Simulation summary

Within r²SCAN, the 193Ir Mössbauer spectrum of cubic Laves phase LuIr2 is found to have a quadrupole splitting (Ir) of -3.36 mm/s, a field gradient Vzz (Ir) of -21.8 ×10²¹ V/m² and a field gradient's asymmetry (Ir) of 0.00.

rhombohedral Rb4NpO6 [R-3c, No. 167] was studied in r²SCAN, where its net magnetic moment equals 0.00 μB/atom.